Within r2SCAN meta-GGA, ZnCoSe2 (P-4m2) is found to have an enthalpy of formation of -0.57 eV/atom.
Within r2SCAN meta-GGA, CsSeH (I4/m) is found to have an enthalpy of formation of -0.87 eV/atom. In experiments on CsSeH (Pm-3m), the formation enthalpy is -36.7 kcal/mol (298 K).
Cs2Te3 (Fmmm) was studied in DFT (PBE), where its enthalpy of formation equals -0.70 eV/atom.
Within r²SCAN+rVV10, cubic LiCa3CCl3 (Pm-3m) is found to have an enthalpy of formation of -1.45 eV/atom.
hexagonal K3Mo6Te6F (P-6m2) was studied in r²SCAN+rVV10, where its enthalpy of formation equals -0.81 eV/atom.
Within r2SCAN meta-GGA, hexagonal Ni3Ge2Si (P63/mmc) is found to have an enthalpy of formation of -0.27 eV/atom.
Within r²SCAN+rVV10, monoclinic ScSn2TaO6 (Pc) is found to have an enthalpy of formation of -2.58 eV/atom.
hexagonal CsNbS3 (P63mc) was studied in r²SCAN+rVV10, where its enthalpy of formation equals -1.31 eV/atom.